Relaxed structures from a DFT study of Ir on Ge's site in Ge4Se3S (P-1)

They can include metastable forms and reference structures, such as a clean host or a free molecule. Learned potentials proposed many of the starting structures, and made any amorphous part.

A periodic cell (Ge31IrS8Se24, atomic moments summing to 0.7 μB), relaxed in r2SCAN+rVV10 with forces of up to 0.12 eV/Å left:
64
Lattice="-11.7588 0.0165 -0.0215 3.5389 -2.9523 -10.8487 -3.7098 -11.5476 0.0072" pbc="T T T"
Ge -5.838 -13.506 -9.518
Ge -6.988 -7.742 -9.547
Ge -1.022 -7.833 -9.369
Ge -4.494 -4.855 -9.45
Se -8.363 -13.855 -9.287
Ge -11.79 -13.21 -9.268
Ge -3.343 -10.638 -9.283
Ge 1.4 -4.829 -9.347
Se -5.915 -10.984 -9.248
Ge -9.576 -10.642 -9.165
Se -3.551 -8.084 -9.235
Se -7.017 -5.202 -9.234
Se -2.499 -13.816 -9.089
Se -9.491 -8.087 -9.106
Se -1.097 -5.275 -9.134
Se -0.194 -10.895 -8.215
Se -6.495 -8.071 -7.059
S -4.077 -5.174 -7.083
S -8.758 -11.026 -6.966
S -9.914 -5.191 -7.011
Se -7.535 -2.382 -6.954
Se -1.773 -2.25 -7.014
S -3.165 -10.872 -6.854
Se -0.723 -7.99 -6.786
Ge -3.991 -7.61 -6.767
Ge -5.003 -1.929 -6.766
Ge -6.351 -10.607 -6.747
Ge -7.503 -4.896 -6.721
Ge -1.714 -4.779 -6.67
Ge -3.012 -13.265 -6.616
Ge -9.924 -7.572 -6.611
Ir -0.941 -10.313 -5.819
Ge -10.495 -9.946 -4.696
Ge -12.541 -12.446 -4.388
Ge -2.015 -6.783 -4.255
Ge -7.832 -7.044 -4.233
Ge 0.374 -3.799 -4.164
Ge -4.59 -9.679 -4.147
Ge -5.45 -3.955 -4.142
Ge -3.171 -1.118 -4.105
S -2.042 -9.294 -3.963
S -9.003 -3.333 -3.977
Se -10.115 -12.332 -3.903
Se -11.27 -6.322 -3.901
Se -4.383 -12.219 -3.825
S -7.618 -9.369 -3.833
Se -5.345 -6.491 -3.846
S -3.076 -3.541 -3.785
Se -10.755 -9.317 -2.124
Se -9.431 -0.55 -1.94
Se -8.363 -6.358 -1.771
Se -2.437 -6.442 -1.682
Se -11.862 -3.478 -1.669
Se -6.004 -3.537 -1.666
Ge -13.198 -9.603 -1.606
Se -4.79 -9.328 -1.617
Ge -8.541 -3.81 -1.578
Se -3.547 -0.653 -1.606
Ge -7.362 -9.621 -1.494
Ge -10.829 -6.859 -1.462
Ge -4.935 -6.799 -1.358
Ge -2.617 -3.907 -1.427
Ge -6.058 -0.991 -1.356
Ge -0.159 -0.951 -1.366

A periodic cell (Ge31IrS8Se24, charge +1), relaxed in r2SCAN+rVV10 with forces of up to 0.17 eV/Å left:
64
Lattice="-11.7588 0.0165 -0.0215 3.5389 -2.9523 -10.8487 -3.7098 -11.5476 0.0072" pbc="T T T"
Ge -11.793 -13.43 -9.463
Ge -3.482 -10.543 -9.456
Ge -6.932 -7.624 -9.53
Ge -5.794 -13.448 -9.422
Ge -9.348 -10.619 -9.387
Ge -1.031 -7.786 -9.405
Ge -4.451 -4.795 -9.363
Ge 1.407 -4.824 -9.338
Se -5.984 -10.916 -9.195
Se -9.443 -8.068 -9.21
Se -3.559 -8.022 -9.185
Se -6.983 -5.098 -9.16
Se -8.3 -13.816 -9.109
Se -1.087 -5.247 -9.099
Se -2.443 -13.841 -8.885
Se -0.111 -10.99 -8.917
S -8.853 -10.891 -7.038
S -3.133 -10.851 -7.013
Se -6.516 -7.981 -7.028
S -9.922 -5.268 -7.027
S -4.009 -5.13 -7.003
Se -7.545 -2.297 -6.956
Se -1.595 -2.219 -6.882
Se -0.626 -8.214 -6.85
Ge -6.475 -10.505 -6.693
Ge -9.831 -7.694 -6.688
Ge -3.993 -7.543 -6.682
Ge -8.712 -13.291 -6.578
Ge -7.552 -4.889 -6.611
Ge -1.612 -4.788 -6.614
Ge -0.843 -10.727 -6.491
Ge -2.851 -13.138 -6.446
Ir -12.488 -12.83 -5.043
Ge -10.239 -9.715 -4.181
Ge -7.907 -6.907 -4.168
Ge -11.26 -3.963 -4.248
Se -10.191 -12.292 -4.077
Ge -4.521 -9.611 -4.051
Ge -2.088 -6.819 -4.119
Ge -5.453 -3.934 -4.098
S -8.867 -3.526 -4.102
Ge -3.251 -1.112 -4.088
Se -4.489 -12.183 -3.885
S -2.107 -9.215 -3.852
Se -11.296 -6.474 -3.865
S -7.875 -9.321 -3.796
Se -5.394 -6.486 -3.804
S -3.084 -3.522 -3.752
Se -9.424 -0.689 -2.607
Se -11.793 -3.558 -1.762
Ge -13.303 -9.877 -1.666
Se -10.797 -9.363 -1.711
Se -8.412 -6.325 -1.704
Se -2.495 -6.413 -1.605
Ge -8.535 -3.752 -1.636
Se -5.996 -3.539 -1.642
Ge 0.033 -1.039 -1.563
Se -3.724 -0.618 -1.614
Se -4.949 -9.338 -1.539
Ge -6.261 -1.018 -1.493
Ge -7.501 -9.635 -1.414
Ge -10.891 -6.804 -1.376
Ge -2.569 -3.866 -1.399
Ge -5.008 -6.789 -1.302

A periodic cell (Ge31IrS8Se24, charge +3), relaxed in r2SCAN+rVV10 with forces of up to 0.13 eV/Å left:
64
Lattice="-11.7588 0.0165 -0.0215 3.5389 -2.9523 -10.8487 -3.7098 -11.5476 0.0072" pbc="T T T"
Ge -11.801 -13.346 -9.612
Ge -5.843 -13.432 -9.503
Ge -9.365 -10.521 -9.484
Ge -3.471 -10.545 -9.47
Ge -6.945 -7.716 -9.528
Ge -1.101 -7.641 -9.532
Ge -4.407 -4.842 -9.351
Ge 1.324 -4.73 -9.435
Se -0.129 -10.861 -9.259
Se -9.476 -8 -9.251
Se -3.596 -8.002 -9.293
Se -8.32 -13.827 -9.15
Se -2.532 -13.768 -9.235
Se -5.965 -10.918 -9.197
Se -6.971 -5.174 -9.224
Se -1.165 -5.117 -9.238
S -8.908 -10.87 -7.107
S -3.01 -10.898 -7.104
S -9.972 -5.074 -7.128
Se -7.616 -2.175 -7.127
Se -6.519 -7.984 -7.021
Se -0.669 -8.017 -7.009
S -4.039 -5.163 -7.004
Se -1.654 -2.267 -6.955
Ge -0.615 -10.568 -6.758
Ge -3.983 -7.621 -6.752
Ge -7.592 -4.685 -6.751
Ge -2.846 -13.295 -6.732
Ge -8.851 -13.249 -6.723
Ge -6.515 -10.515 -6.705
Ge -9.903 -7.517 -6.75
Ge -1.641 -4.822 -6.695
Ge -2.891 -1.402 -4.446
Ge -1.846 -7.048 -4.259
Ge -5.438 -4.018 -4.264
Ge -7.946 -6.864 -4.234
Ge -4.243 -9.887 -4.099
Ge -10.392 -9.531 -4.111
Ge 0.328 -3.82 -4.075
Se -10.691 -12.088 -3.971
S -7.972 -9.272 -3.875
Se -5.429 -6.525 -3.861
Se -11.224 -6.396 -3.868
S -9.133 -3.097 -3.894
S -3.046 -3.704 -3.805
Ir -13.167 -12.277 -3.744
S -1.858 -9.873 -3.6
Se -4.013 -12.347 -3.535
Se -3.698 -0.666 -1.935
Se -6.06 -3.476 -1.767
Se -4.94 -9.416 -1.681
Se -2.447 -6.621 -1.739
Se -8.373 -6.274 -1.724
Ge -7.471 -9.713 -1.554
Se -10.706 -9.278 -1.557
Ge -8.546 -3.755 -1.613
Ge -6.141 -0.992 -1.625
Se -11.847 -3.668 -1.541
Ge -4.971 -6.895 -1.373
Ge -2.615 -4.093 -1.383
Se -9.346 -0.716 -1.392
Ge -10.838 -6.718 -1.325
Ge -13.168 -9.701 -1.146
Ge -0.067 -1.258 -0.812

A periodic cell (Ge31IrS8Se24, charge -1), relaxed in r2SCAN+rVV10 with forces of up to 0.18 eV/Å left:
64
Lattice="-11.7588 0.0165 -0.0215 3.5389 -2.9523 -10.8487 -3.7098 -11.5476 0.0072" pbc="T T T"
Ge -5.953 -13.504 -9.531
Ge -6.98 -7.674 -9.513
Ge -11.917 -13.477 -9.42
Ge -9.368 -10.678 -9.363
Ge -1.034 -7.781 -9.371
Ge -4.601 -4.851 -9.438
Ge 1.331 -4.769 -9.362
Se -8.513 -13.86 -9.306
Se -5.959 -10.939 -9.257
Ge -3.415 -10.645 -9.349
Se -9.464 -8.126 -9.201
Se -3.549 -8.076 -9.215
Se -7.114 -5.154 -9.18
Se -1.168 -5.242 -9.129
Se -2.56 -13.856 -8.897
Se -0.118 -11.018 -8.88
S -8.78 -11.016 -7.053
S -4.159 -5.178 -7.08
Se -1.983 -2.198 -7.069
Se -6.509 -8.048 -7.026
S -9.998 -5.274 -7.018
S -3.143 -10.829 -6.946
Se -7.558 -2.31 -6.932
Ge -6.408 -10.602 -6.762
Se -0.615 -8.214 -6.828
Ge -4.842 -1.896 -6.765
Ge -9.855 -7.677 -6.676
Ge -4.01 -7.584 -6.741
Ge -1.802 -4.655 -6.691
Ge -7.638 -4.869 -6.615
Ge -0.869 -10.787 -6.442
Ge 0.901 -1.667 -6.049
Ir -12.411 -12.794 -5.001
Ge -10.09 -9.79 -4.166
Ge -7.878 -6.899 -4.159
Ge -2.052 -6.803 -4.171
Ge 0.471 -3.96 -4.245
Ge -7.034 -12.576 -4.073
Ge -4.441 -9.597 -4.089
Ge -5.502 -3.872 -4.095
S -8.886 -3.515 -4.083
Se -9.945 -12.271 -3.885
Se -4.437 -12.147 -3.891
S -2.03 -9.191 -3.857
Se -11.275 -6.453 -3.871
Se -5.387 -6.433 -3.812
S -3.133 -3.454 -3.781
S -7.758 -9.292 -3.736
Se -13.024 -12.203 -2.568
Se -11.815 -3.501 -1.766
Ge -13.237 -9.844 -1.655
Se -10.736 -9.324 -1.718
Se -8.398 -6.297 -1.698
Se -4.839 -9.285 -1.56
Se -2.479 -6.35 -1.642
Ge -8.544 -3.719 -1.644
Se -5.995 -3.519 -1.62
Ge 0.095 -0.98 -1.579
Se -3.513 -0.598 -1.549
Ge -10.867 -6.785 -1.375
Ge -2.588 -3.805 -1.431
Ge -6.071 -0.972 -1.376
Ge -7.361 -9.616 -1.344
Ge -4.971 -6.744 -1.318

A periodic cell (Ge31IrS8Se24, charge -1, atomic moments summing to 1.5 μB), relaxed in r2SCAN+rVV10 with forces of up to 0.14 eV/Å left:
64
Lattice="-11.7588 0.0165 -0.0215 3.5389 -2.9523 -10.8487 -3.7098 -11.5476 0.0072" pbc="T T T"
Ge -5.857 -13.48 -9.454
Ge -6.967 -7.678 -9.514
Ge -11.843 -13.367 -9.399
Ge -9.39 -10.635 -9.37
Ge -1.028 -7.65 -9.402
Ge -4.526 -4.844 -9.416
Ge 1.339 -4.683 -9.377
Se -8.418 -13.853 -9.264
Ge -3.37 -10.603 -9.332
Se -5.918 -10.922 -9.242
Se -9.459 -8.083 -9.197
Se -3.546 -8.043 -9.206
Se -7.056 -5.14 -9.219
Se -1.171 -5.087 -9.207
Se -2.497 -13.76 -8.839
Se -0.09 -10.95 -8.805
S -8.761 -10.986 -7.054
S -9.948 -5.184 -7.06
S -4.084 -5.162 -7.056
Se -6.509 -8.036 -7.028
Se -1.843 -2.202 -6.972
S -3.092 -10.819 -6.906
Se -0.677 -7.932 -6.923
Se -7.531 -2.32 -6.924
Ge -6.389 -10.581 -6.759
Ge -9.962 -7.587 -6.698
Ge -3.997 -7.571 -6.732
Ge -7.577 -4.889 -6.682
Ge -1.696 -4.709 -6.709
Ge -4.884 -1.853 -6.735
Ge -2.802 -13.123 -6.201
Ge -12.538 -10.717 -6.222
Ir -8.716 -1.336 -4.985
Ge -11.228 -3.982 -4.266
Ge -10.171 -9.791 -4.221
Ge -7.928 -6.898 -4.154
Ge -2.075 -6.823 -4.172
Ge -6.989 -12.642 -4.095
Ge -4.489 -9.62 -4.102
Ge -5.493 -3.911 -4.102
Se -10.069 -12.31 -3.971
S -8.866 -3.657 -4.01
Se -4.468 -12.18 -3.89
S -2.074 -9.227 -3.866
Se -11.303 -6.498 -3.868
S -7.826 -9.318 -3.794
Se -5.419 -6.462 -3.805
S -3.119 -3.506 -3.763
Se -9.375 -0.72 -2.568
Se -11.814 -3.557 -1.771
Ge -13.277 -9.896 -1.662
Se -10.781 -9.381 -1.747
Se -8.404 -6.408 -1.658
Se -4.906 -9.321 -1.571
Se -2.497 -6.397 -1.636
Ge -8.55 -3.835 -1.603
Se -6.006 -3.554 -1.633
Ge 0.052 -1.041 -1.567
Se -3.623 -0.621 -1.6
Ge -7.445 -9.635 -1.409
Ge -10.89 -6.848 -1.368
Ge -2.583 -3.854 -1.409
Ge -6.174 -1.012 -1.434
Ge -4.997 -6.779 -1.307

A periodic cell (Ge31IrS8Se24, charge -3), relaxed in r2SCAN+rVV10 with forces of up to 0.24 eV/Å left:
64
Lattice="-11.7588 0.0165 -0.0215 3.5389 -2.9523 -10.8487 -3.7098 -11.5476 0.0072" pbc="T T T"
Ge -5.942 -13.455 -9.533
Ge -6.995 -7.701 -9.493
Ge 1.307 -4.607 -9.46
Ge -11.876 -13.349 -9.425
Ge -9.407 -10.651 -9.382
Ge -1.047 -7.542 -9.424
Ge -4.568 -4.863 -9.45
Se -8.514 -13.874 -9.35
Se -5.896 -10.896 -9.271
Se -1.22 -4.969 -9.299
Ge -3.304 -10.634 -9.198
Se -9.479 -8.094 -9.193
Se -3.546 -8.032 -9.232
Se -7.086 -5.16 -9.243
Se -2.56 -13.716 -9.018
Se -0.079 -10.931 -8.86
S -8.722 -11.033 -7.066
S -4.105 -5.181 -7.091
S -9.971 -5.108 -7.09
Se -2.025 -2.153 -7.08
Se -6.495 -8.053 -7.021
Se -0.736 -7.732 -6.986
Se -7.58 -2.303 -6.927
S -3.08 -10.778 -6.837
Ge -6.343 -10.62 -6.79
Ge -3.975 -7.601 -6.765
Ge -1.734 -4.657 -6.787
Ge -4.803 -1.898 -6.8
Ge -10.045 -7.496 -6.711
Ge -7.617 -4.835 -6.709
Ge -2.795 -13.169 -6.025
Ge -12.444 -10.738 -5.995
Ir -8.742 -1.344 -4.961
Ge -11.19 -4.016 -4.257
Ge -10.079 -9.829 -4.207
Ge -4.459 -9.647 -4.157
Ge -2.061 -6.845 -4.2
Ge -7.091 -12.61 -4.097
Ge -7.935 -6.915 -4.098
Ge -5.552 -3.906 -4.103
Se -9.966 -12.329 -3.869
Se -4.466 -12.182 -3.889
S -2.039 -9.242 -3.865
Se -11.303 -6.545 -3.861
S -8.854 -3.783 -3.91
Se -5.437 -6.45 -3.79
S -3.175 -3.481 -3.793
S -7.741 -9.336 -3.728
Se -9.337 -0.752 -2.545
Se -11.835 -3.541 -1.768
Se -10.764 -9.4 -1.735
Se -2.488 -6.383 -1.662
Ge -13.254 -9.923 -1.647
Se -4.832 -9.313 -1.595
Se -8.387 -6.499 -1.591
Ge -8.558 -3.919 -1.55
Se -6.015 -3.573 -1.619
Ge 0.063 -1.022 -1.573
Se -3.527 -0.649 -1.57
Ge -2.601 -3.839 -1.444
Ge -6.088 -1.019 -1.358
Ge -7.34 -9.667 -1.325
Ge -10.886 -6.888 -1.346
Ge -4.967 -6.787 -1.287

A periodic cell (Ge31IrS8Se24, charge -2, atomic moments summing to 0.7 μB), relaxed in r2SCAN+rVV10 with forces of up to 0.21 eV/Å left:
64
Lattice="-11.7588 0.0165 -0.0215 3.5389 -2.9523 -10.8487 -3.7098 -11.5476 0.0072" pbc="T T T"
Ge -5.923 -13.478 -9.521
Ge -6.984 -7.681 -9.506
Ge -11.894 -13.367 -9.392
Ge -9.405 -10.652 -9.353
Ge -1.031 -7.628 -9.393
Ge -4.572 -4.856 -9.449
Ge 1.325 -4.658 -9.424
Se -8.496 -13.868 -9.329
Se -5.905 -10.917 -9.266
Ge -3.328 -10.643 -9.265
Se -9.467 -8.099 -9.192
Se -3.538 -8.055 -9.23
Se -7.092 -5.146 -9.221
Se -1.193 -5.063 -9.242
Se -2.557 -13.761 -8.946
Se -0.098 -10.946 -8.784
S -8.728 -11.022 -7.056
S -9.981 -5.16 -7.064
S -4.119 -5.182 -7.092
Se -1.993 -2.176 -7.061
Se -6.494 -8.053 -7.031
S -3.117 -10.807 -6.873
Se -0.682 -7.892 -6.922
Se -7.559 -2.31 -6.916
Ge -6.356 -10.608 -6.781
Ge -3.982 -7.595 -6.765
Ge -1.752 -4.657 -6.758
Ge -4.8 -1.894 -6.785
Ge -9.976 -7.551 -6.697
Ge -7.623 -4.856 -6.679
Ge -12.575 -10.752 -6.163
Ge 0.917 -1.659 -6.014
Ir -8.71 -1.331 -4.953
Ge -11.252 -3.993 -4.254
Ge -10.108 -9.824 -4.206
Ge -2.052 -6.836 -4.214
Ge -7.056 -12.61 -4.089
Ge -4.451 -9.64 -4.144
Ge -7.922 -6.905 -4.147
Ge -5.532 -3.898 -4.11
S -8.889 -3.668 -3.988
Se -9.96 -12.307 -3.876
Se -4.446 -12.18 -3.884
S -2.032 -9.237 -3.883
Se -11.291 -6.508 -3.86
S -7.781 -9.312 -3.758
Se -5.422 -6.447 -3.81
S -3.158 -3.48 -3.786
Se -9.326 -0.719 -2.537
Se -11.833 -3.538 -1.756
Ge -13.244 -9.887 -1.662
Se -10.751 -9.373 -1.739
Se -8.402 -6.401 -1.652
Se -2.495 -6.383 -1.666
Se -4.845 -9.31 -1.597
Ge -8.56 -3.828 -1.588
Se -6.013 -3.555 -1.629
Ge 0.072 -1.019 -1.562
Se -3.523 -0.622 -1.568
Ge -7.363 -9.64 -1.36
Ge -10.883 -6.847 -1.353
Ge -2.603 -3.841 -1.435
Ge -6.083 -1.006 -1.366
Ge -4.981 -6.777 -1.317

A periodic cell (Ge31IrS8Se24, atomic moments summing to 0.7 μB), relaxed in r2SCAN+rVV10:
64
Lattice="-11.7588 0.0165 -0.0215 3.5389 -2.9523 -10.8487 -3.7098 -11.5476 0.0072" pbc="T T T"
Ge -5.874 -13.496 -9.466
Ge -6.957 -7.659 -9.527
Ge -11.859 -13.462 -9.435
Ge -9.358 -10.647 -9.391
Ge -3.445 -10.606 -9.402
Ge -1.03 -7.79 -9.387
Ge -4.53 -4.829 -9.408
Ge 1.364 -4.791 -9.344
Se -8.42 -13.84 -9.23
Se -5.97 -10.942 -9.233
Se -9.455 -8.097 -9.217
Se -3.552 -8.06 -9.199
Se -7.053 -5.134 -9.181
Se -1.13 -5.253 -9.113
Se -0.112 -11.015 -8.904
Se -2.497 -13.852 -8.837
S -8.819 -10.959 -7.061
S -3.136 -10.854 -6.98
Se -6.516 -8.023 -7.033
S -9.949 -5.286 -7.027
S -4.098 -5.16 -7.049
Se -1.814 -2.216 -6.978
Se -7.538 -2.312 -6.943
Se -0.619 -8.226 -6.842
Ge -6.442 -10.565 -6.742
Ge -9.841 -7.703 -6.69
Ge -4.008 -7.567 -6.715
Ge -1.722 -4.711 -6.656
Ge -4.934 -1.827 -6.704
Ge -7.584 -4.898 -6.625
Ge -0.848 -10.766 -6.469
Ge -2.841 -13.178 -6.229
Ir -12.419 -12.815 -5.017
Ge -11.251 -3.948 -4.29
Ge -10.162 -9.748 -4.182
Ge -7.893 -6.9 -4.165
Ge -2.076 -6.804 -4.151
Ge -6.984 -12.621 -4.085
Ge -4.481 -9.594 -4.08
Ge -5.475 -3.9 -4.1
S -8.863 -3.521 -4.099
Se -10.051 -12.267 -3.992
Se -4.462 -12.163 -3.912
S -2.072 -9.199 -3.86
Se -11.287 -6.452 -3.886
S -7.814 -9.302 -3.769
Se -5.392 -6.458 -3.812
S -3.106 -3.492 -3.769
Se -13.075 -12.221 -2.595
Se -11.802 -3.53 -1.802
Ge -13.269 -9.859 -1.669
Se -10.769 -9.332 -1.725
Se -8.406 -6.31 -1.706
Se -4.894 -9.312 -1.556
Se -2.485 -6.384 -1.627
Ge -8.54 -3.735 -1.646
Se -5.995 -3.521 -1.637
Ge 0.063 -1.011 -1.596
Se -3.61 -0.611 -1.585
Ge -6.163 -0.984 -1.452
Ge -7.43 -9.628 -1.384
Ge -10.882 -6.785 -1.389
Ge -2.573 -3.837 -1.42
Ge -4.988 -6.767 -1.315

A periodic cell (Ge31IrS8Se24, charge -3), relaxed in r2SCAN+rVV10 with forces of up to 0.11 eV/Å left:
64
Lattice="-11.7588 0.0165 -0.0215 3.5389 -2.9523 -10.8487 -3.7098 -11.5476 0.0072" pbc="T T T"
Ge -11.739 -13.405 -9.573
Ge -6.97 -7.536 -9.589
Se -2.433 -13.762 -9.458
Ge -1.021 -7.643 -9.493
Ge -4.577 -4.783 -9.474
Ge -9.283 -10.473 -9.421
Ge 1.406 -4.713 -9.432
Ge -5.734 -13.496 -9.344
Se -1.138 -5.113 -9.26
Se -8.306 -13.79 -9.22
Se -5.812 -10.957 -9.158
Se -0.023 -10.854 -9.172
Ge -3.277 -10.647 -9.217
Se -3.504 -8.073 -9.205
Se -9.435 -7.949 -9.154
Se -7.054 -5.074 -9.172
S -8.777 -10.891 -7.067
Se -6.478 -7.982 -7.062
S -4.084 -5.143 -7.103
Se -0.611 -7.94 -6.974
S -10.058 -4.979 -7.011
Se -7.634 -2.084 -7.021
S -2.873 -10.884 -6.864
Se -1.664 -2.258 -6.879
Ge -8.796 -13.312 -6.735
Ge -6.389 -10.503 -6.702
Ge -3.985 -7.542 -6.734
Ge -1.69 -4.767 -6.729
Ge -12.267 -10.481 -6.648
Ge -9.895 -7.403 -6.616
Ge 1.075 -1.939 -6.374
Ge -7.786 -4.506 -6.216
Ge -4.176 -9.731 -4.198
Ge -0.295 -3.962 -4.159
Ge -7.116 -12.578 -4.103
Ge -10.051 -9.785 -4.143
Ge -7.874 -6.929 -4.06
Ge -1.888 -6.905 -4.134
Ir -10.539 -2.139 -4.067
Ge -5.591 -3.833 -4.04
S -8.739 -3.608 -4.01
Se -10.015 -12.275 -3.88
Se -11.161 -6.485 -3.859
S -1.833 -9.315 -3.783
Se -5.386 -6.401 -3.818
S -7.701 -9.314 -3.743
S -3.259 -3.419 -3.725
Se -4.369 -12.188 -3.569
Se -9.385 -0.749 -1.958
Se -10.638 -9.408 -1.656
Se -4.734 -9.286 -1.688
Ge -8.564 -3.882 -1.669
Se -8.285 -6.45 -1.591
Se -2.443 -6.365 -1.634
Se -6.039 -3.559 -1.563
Se -3.496 -0.649 -1.597
Ge -13.165 -9.823 -1.454
Se -11.962 -3.588 -1.546
Ge -10.774 -6.878 -1.381
Ge -6.067 -0.978 -1.393
Ge -7.213 -9.681 -1.295
Ge -4.918 -6.787 -1.345
Ge -2.709 -3.835 -1.331
Ge 0.031 -1.075 -1.033

A periodic cell (Ge71IrS18Se54, charge +1), relaxed in r2SCAN+rVV10:
144
Lattice="7.2487 8.5952 -10.8559 7.1351 8.7137 10.8612 10.3895 -8.62 10.8881" pbc="T T T"
S 5.51 6.283 -7.022
Se 7.931 9.189 -6.962
Ge 7.885 6.585 -6.621
Ge 7.562 4.608 -4.141
Ge 13.433 4.592 -4.093
Ge 10.044 7.558 -4.13
Se 8.992 10.768 -4.105
Se 10.082 5.01 -3.839
S 12.423 7.948 -3.785
Se 7.063 5.196 -1.696
Ge 6.911 7.772 -1.662
Se 9.451 7.959 -1.688
Se 11.751 10.855 -1.691
Se 10.588 2.14 -1.593
Se 4.697 2.198 -1.614
Se 12.988 5.049 -1.596
Ge 9.222 10.482 -1.531
Ge 11.696 13.388 -1.453
Ge 2.172 1.843 -1.414
Ge 8.052 1.843 -1.389
Ge 13.911 1.821 -1.397
Ge 4.583 4.755 -1.386
Ge 12.85 7.596 -1.41
Ge 10.473 4.675 -1.331
Ge 10.832 6.818 1.348
Ge 6.036 1.041 1.359
Ge 17.762 1.016 1.437
Ge 8.466 3.904 1.422
Ge 14.317 3.912 1.403
Ge 13.273 9.663 1.421
Ge 15.637 12.573 1.356
Ge 12.033 1.017 1.454
Ge 16.764 6.662 1.472
Se 5.938 3.586 1.629
Se 8.32 6.448 1.602
Se 10.743 9.351 1.616
Se 13.12 12.205 1.617
Se 9.521 0.638 1.695
Se 3.537 0.652 1.698
Se 11.821 3.554 1.668
Se 14.228 6.433 1.673
Se 16.678 9.202 1.712
Se 15.559 15.099 1.717
Se 15.35 0.649 1.991
Se 17.708 3.466 1.966
S 4.154 -2.271 3.822
S 10.047 -2.256 3.841
S 8.894 3.548 3.801
S 3.106 3.552 3.834
S 14.67 3.617 3.85
Se 5.381 6.498 3.831
S 7.835 9.317 3.779
S 13.705 9.318 3.8
Se 10.149 12.221 3.832
Se 6.487 0.689 3.851
Se 11.225 6.483 3.856
Se 16.06 12.189 3.851
Se 12.466 0.681 3.995
Se 17.163 6.265 4.021
Ge 6.54 -1.875 4.143
Ge 5.492 3.953 4.13
Ge 7.908 6.897 4.097
Ge 10.22 9.674 4.11
Ge 12.682 12.568 4.115
Ge 12.437 -1.91 4.185
Ge 3.243 1.144 4.23
Ge 8.99 1.125 4.166
Ge 11.262 3.936 4.156
Ge 13.742 6.908 4.156
Ge 16.093 9.656 4.179
Ge 14.923 1.33 4.442
Ge 16.956 3.734 4.38
Ir 17.091 1.607 5.826
Ge 14.592 -1.069 6.623
Ge 5.101 1.769 6.713
Ge 19.355 4.737 6.679
Ge 12.038 -4.004 6.775
Ge 8.629 -1.039 6.767
S 16.985 -0.628 6.774
Ge 10.829 1.799 6.755
Ge 7.537 4.758 6.767
Ge 13.303 4.871 6.764
Ge 9.869 7.568 6.772
Ge 21.644 7.571 6.792
Ge 15.716 7.68 6.776
Ge 12.352 10.538 6.762
Ge 18.243 10.517 6.774
Se 13.319 2.28 6.928
Se 8.705 -3.595 7.037
Se 14.575 -3.597 6.995
Se 7.596 2.199 7.047
S 15.711 5.265 6.983
Se 12.403 7.984 7.04
Se 18.273 7.971 7.036
S 11.006 -0.633 7.069
S 9.927 5.137 7.086
S 21.712 5.134 7.061
S 14.739 10.911 7.1
S 20.633 10.885 7.101
Se 16.442 2.197 8.254
Se 14.053 -0.665 9.095
Se 18.778 5.043 9.149
Ge 16.259 4.559 9.186
Se 9.203 -6.45 9.31
Se 11.623 -3.539 9.271
Se 8.133 -0.695 9.262
Ge 14.122 1.879 9.251
Se 10.507 2.227 9.265
Se 6.996 5.098 9.25
Se 12.878 5.118 9.263
Se 9.446 8.004 9.265
Se 15.317 8.017 9.281
Se 21.199 7.989 9.29
Ge 11.514 -0.977 9.411
Ge 9.107 -3.901 9.533
Ge 10.351 4.776 9.457
Ge 6.927 7.637 9.525
Ge 18.676 7.582 9.519
Ge 12.797 7.655 9.547
Ge 8.011 1.84 9.555
Ge 15.358 -1.806 12.217
Ge 14.288 3.958 12.236
Ge 20.15 3.966 12.221
Ge 11.942 1.005 12.335
Ge 17.8 1.04 12.297
Ge 10.836 6.823 12.332
Ge 16.748 6.811 12.332
Ge 12.985 -4.759 12.386
Ge 22.607 6.832 12.393
Se 12.841 -2.21 12.526
Se 15.266 0.738 12.467
Se 11.767 3.559 12.509
Se 17.634 3.584 12.468
Se 14.21 6.507 12.523
Se 20.082 6.51 12.548
S 12.376 0.641 14.699
Se 14.686 3.624 14.74
Ge 12.471 -1.792 15.03
Ge 14.765 1.064 14.979
Ge 11.346 4.009 14.993
Ge 17.217 4.021 14.976
Ge 16.863 1.916 17.669
Se 16.922 -0.64 17.913
S 19.249 2.29 17.97
